Crystal	Symmetry	Case	Method	Remark	Result
Zr5Ge	P-62m	-	HSE06 hybrid DFT	-	DOS within ~0.2 eV of EF 0.709 states/eV per atom
ordered In0.75Ga0.25As	I4/mmm	under 2 GPa	HSE06 hybrid DFT	-	DOS within ~0.2 eV of EF 0.496 states/eV per atom
cobalt rhodium arsenide CoRhAs2	P2_1/m	-	DFT-LDA	-	DOS within ~0.2 eV of EF 0.644 states/eV per atom
WPt2S4Se2	P3m1	-	LDA (VWN)	-	DOS within ~0.2 eV of EF 0.132 states/eV per atom
SnSi4C	Imm2	-1.2% biaxial strain in the (001) plane	DFT-LDA	-	DOS within ~0.2 eV of EF 0.211 states/eV per atom; E_strained − E_unstrained 2.534 meV per atom; half-trace of the in-plane stress tensor (compression negative) -2.035 GPa
Cu2CoSnS4	I-42m	-	WC	not the ground state	DOS within ~0.2 eV of EF 0.465 states/eV per atom; spin polarization near EF -46.56 %; maximum spin magnetic moment on a single atom 1.742 Bohr magnetons
magnesium tantalum indium carbide MgTa4InC2	P-6m2	-	vdW-DF-cx	-	DOS within ~0.2 eV of EF 0.417 states/eV per atom
NbMo2SiN2	P4mm	-	AM05	-	DOS within ~0.2 eV of EF 0.739 states/eV per atom